With RPBE, we obtain for the •Ge≡Ge3 defect near the GeO2/Ge(001) interface (1.5 Å into the Ge from interface 2, total charge 0, reaction: Ge• + HF → Ge-F + H) (remark: one path at one site in one model; not checked against measurements) a reaction energy from isolated reactants to isolated products of 2.22 eV. Calculations on an N DB with two Si back bonds near the Si2N2O/(001) Si interface (3.2 Å into the amorphous Si2N2O from interface 2, total charge 0, reaction: N• + H2 → N-H + H) with LC-ωPBE (remark: one path at one site in one model; not checked against measurements) yield a reaction energy from isolated reactants to isolated products of -0.72 eV. With RPBE, we obtain for a Si dangling bond, Si_3 backbonds, near the SiO2/Si0.75Ge0.25(001) interface with Si0.75Ge0.25 pseudomorphic to Si (0.8 Å into the Si0.75Ge0.25 from interface 2, total charge 0, reaction: Si• + HF → Si-F + H) (remark: one path at one site in one model; not checked against measurements) a reaction energy from isolated reactants to isolated products of 0.73 eV. Calculations on a near-interface Ge dangling-bond defect backed by one Ge and two Si at SiO2 on relaxed Si0.25Ge0.75(001) (0.9 Å into the Si0.25Ge0.75 from interface 1, total charge 0, reaction: Ge• + HF → Ge-F + H) with LC-ωPBE (remark: one path at one site in one model; an end point may not be fully relaxed; not checked against measurements) yield a reaction energy from isolated reactants to isolated products of 0.91 eV.